Calculated properties

Within PET-MAD-S 1.6 (machine-learned potential), Cd2Hg3S5 (R3m, rhombohedral) (-2.4% strain applied along the [1-100] axis) is found to have an E_strain of 1.660 meV per atom and a stress along the uniaxial loading direction (positive for tension) of -0.828 GPa. Co2CrGaO6 (R3, rhombohedral) (+1.6% isotropic strain within the (0001) plane) was studied in MACE-MPA-0 (machine-learned potential), where its E_strain equals 2.223 meV per atom and its mean in-plane stress σ∥ (positive = tensile) equals 3.245 GPa. Within HSE12s, Ti4AlN3 (P63/mmc, hexagonal) (+2% isotropic strain within the (10-10) plane) is found to have an E_strain of 12.32 meV per atom and a mean in-plane stress σ∥ (positive = tensile) of 9.125 GPa. Within r2SCAN, PbSn2Se3 (Immm, orthorhombic) (+2.25% isotropic strain within the (001) plane) is found to have an E_strain of 7.918 meV per atom and a mean in-plane stress σ∥ (positive = tensile) of 1.974 GPa. Within r2SCAN, Hf2Ti2In (Pmmm, orthorhombic) (-2% isotropic strain within the (001) plane) (remark: doubtful) is found to have an E_strain of 9.581 meV per atom. MgZn6Se5Te2 (R3m, rhombohedral) (+0.8% isotropic strain within the (0001) plane) was studied in PBEsol, where its E_strain equals 0.932 meV per atom and its mean in-plane stress σ∥ (positive = tensile) equals 0.862 GPa. CaSn4Se5 (R-3m) (+1.2% shear strain between [0001] and [11-20]) was studied in r2SCAN, where its E_strain equals 0.559 meV per atom and its shear stress equals 0.546 GPa. Within LAK, wolframite indium orthotantalate (P2/c, monoclinic) (-2% strain applied along the [100] axis) is found to have an E_strain of 2.518 meV per atom and a stress along the uniaxial loading direction (positive for tension) of -2.936 GPa. Within TM, rock-salt yttrium(III) nitride (Fm-3m, cubic) (+0.75% strain applied along the [001] axis) is found to have an E_strain of 0.697 meV per atom and a stress along the uniaxial loading direction (positive for tension) of 2.229 GPa. Within SevenNet-l3i5 (machine-learned potential), CuAuSn (I4/mmm) (+3% biaxial strain in the (001) plane) is found to have an E_strain of 8.418 meV per atom and a mean in-plane stress σ∥ (positive = tensile) of 2.254 GPa. BaTl2O4 (Cmcm, orthorhombic) (+1.5% strain applied along the [001] axis) was studied in r2SCAN, where its E_strain equals 0.993 meV per atom and its stress along the uniaxial loading direction (positive for tension) equals 1.414 GPa. Ta2Nb2VC5 (R3m) (+1.5% biaxial strain in the (0001) plane, other dimensions held) was studied in r2SCAN (remark: doubtful), where its E_strain equals 10.48 meV per atom. Mg2Y3Sn (P-3m1, trigonal) (-2.4% isotropic strain within the (0001) plane) was studied in SevenNet-0 (machine-learned potential), where its E_strain equals 7.859 meV per atom and its mean in-plane stress σ∥ (positive = tensile) equals -1.989 GPa. Within PET-OMat-S (machine-learned potential), Mn2SnPb3 (Fmm2) (+1.2% biaxial strain in the (001) plane) is found to have an E_strain of 1.723 meV per atom and a mean in-plane stress σ∥ (positive = tensile) of 0.999 GPa. Within r2SCAN, Li2HgGeS2Se2 (Fmm2) (+2% biaxial strain in the (001) plane, other dimensions held) is found to have an E_strain of 5.292 meV per atom and a mean in-plane stress σ∥ (positive = tensile) of 1.769 GPa. Within r2SCAN, BeHg4Te5 (I-4, tetragonal) (ε_biax = +2.4% in the (001) plane, all other strains zero) is found to have an E_strain of 10.04 meV per atom and a mean in-plane stress σ∥ (positive = tensile) of 1.978 GPa. CsScMnI6 (P312) (+3% biaxial strain in the (0001) plane, other dimensions held) was studied in CHGNet 0.3.0 (machine-learned potential), where its E_strain equals 5.958 meV per atom and its mean in-plane stress σ∥ (positive = tensile) equals 0.598 GPa. C20H12F2N4O4 (C2/c, monoclinic) (ε_biax = +1.5% in the (100) plane, all other strains zero) was studied in rVV10, where its E_strain equals 0.477 meV per atom and its mean in-plane stress σ∥ (positive = tensile) equals 0.487 GPa. Within PBEsol+D3(BJ), antifluorite dimagnesium silicide (+0.8% strain applied along the [111] axis) is found to have an E_strain of 0.967 meV per atom and a stress along the uniaxial loading direction (positive for tension) of 0.912 GPa. Within PBEsol, ramsdellite titanium(IV) oxide (Pnma, orthorhombic) (+2.4% strain applied along the [001] axis) is found to have an E_strain of 1.421 meV per atom and a stress along the uniaxial loading direction (positive for tension) of 1.704 GPa. Sc2Nb2Fe2SiGe3 (Cm, monoclinic) (+1.5% isotropic strain within the (100) plane) was studied in PET-MAD-S 1.6 (machine-learned potential), where its E_strain equals 5.049 meV per atom and its mean in-plane stress σ∥ (positive = tensile) equals 3.334 GPa. CoNb6 (I4/mmm, tetragonal) (ε = +1.5% along [001], all other strain components zero) was studied in GFN1-xTB (tight binding), where its E_strain equals 3.185 meV per atom and its stress along the uniaxial loading direction (positive for tension) equals 2.363 GPa. Within PET-MAD-S 1.6 (machine-learned potential), Li2RaGeSe4 (I-42m) (-0.8% uniaxial strain along [100]) is found to have an E_strain of 0.167 meV per atom and a stress along the uniaxial loading direction (positive for tension) of -0.264 GPa. Within PBEsol, Na2LiCa6N3Se3 (C2/m, monoclinic) (-1.5% isotropic strain within the (100) plane) is found to have an E_strain of 3.898 meV per atom and a mean in-plane stress σ∥ (positive = tensile) of -2.151 GPa.